Crystal, System, Theory, Remark, Result
aqueous-phase F⁻ attack that cleaves the Si–N bond of the SiN_x model cluster Si(NH2)2(OH)-NH2, "3 further explicit waters, etchant at 1 mol/L, associative path", r2SCAN-D4/SMD//B3LYP-D4, this method missed its lab check, ΔG(separated reactants → adduct Int4) at 25 °C 18.9 kJ/mol; Gibbs free energy at 25 °C of adduct intermediate Int5 referenced to the infinitely separated reactants 20.0 kJ/mol
rupture of the Si–N linkage of Si(NH2)F2–N(SiH3)2 (a molecular model of silicon nitride) by H3PO4 and H3O⁺ acting together in water, "3 further explicit waters, etchant at 1 mol/L, its parts already together, associative path", r2SCAN-D4/SMD//B3LYP-D4, this method missed its lab check, "ΔG(separated reactants → adduct Int4) at 25 °C -54.5 kJ/mol; Gibbs energy at 25 °C of the fifth transition state, in which the silicon–nitrogen bond breaks, measured from the separate reactants -23.5 kJ/mol; Gibbs free energy of the product complex relative to the separated reactants at 25 °C -60.4 kJ/mol"